First-principles data

* AlCu2InSe4 (I-4), +0.75% biaxial strain in the (001) plane: HSE06 ε⊥ (normal to the (001) plane) -0.919 %
* indium monoxide (I4/mmm), +1% biaxial strain in the (001) plane: r2SCAN ε⊥ (normal to the (001) plane) -0.685 %
* PdTa (P4/nmm), -1.5% biaxial strain in the (001) plane: r2SCAN ε⊥ (normal to the (001) plane) 1.929 %
* Ga2S4Sb (I4/m), +0.8% biaxial strain in the (001) plane: r2SCAN ε⊥ (normal to the (001) plane) -0.119 %